First-principles data

monoclinic SnMgLi2Se2S2 (Pc) | PBE0 (remark: doubtful: it includes the strain energy of another functional's geometry) | formation energy referenced to the Pc phases of Li2MgSnS4 and Li2MgSnSe4: -0.818 meV/atom